According to HSE06 on r²SCAN geometries, a Zn atom (bonded to 5 O at 1.91 to 2.34 Å) in InGaZnO4 (amorphous) (defect-free quenched configuration #6) (remark: such values missed their lab check; a learned potential made the glass) has a quadrupole coupling C_Q of ⁶⁷Zn of 29.2 MHz.